Calculated properties

## potassium gallium selenide (K2Ga2Se3) [C2/m]
r²SCAN+rVV10 results
effective hole mass along the ab-plane normal: 0.33 m0
hole effective mass along [100]: 2.3 m0
b-axis hole mass mh,b: 2.5 m0